r2SCAN ΔSCF on r2SCAN+rVV10 geometries predicts that a C atom (in C6H17HfN2; bonded to 2 H, N and C; one of 2 alike) of the adsorbed product of the step O-Hf(NEtMe)3* + H2 → O-HfH(NEtMe)2* + HNEtMe (earlier: Hf(NEtMe)4 binds at O-H and loses NEtMe as HNEtMe) on SiO2(101) (α-cristobalite, single SiOH: 4.9 nm⁻²) (θ = 0.61 nm⁻²) (remark: not checked against measurements; the product may have lower forms) has a core-level C 1s binding-energy shift (relative to C bonded to 2 H, N and C in gaseous Hf(NEtMe)4) of -0.22 eV, an initial-state part of the C 1s shift (relative to C bonded to 2 H, N and C in gaseous Hf(NEtMe)4) of 0.38 eV and a final-state (screening) part of the C 1s shift (relative to C bonded to 2 H, N and C in gaseous Hf(NEtMe)4) of -0.60 eV.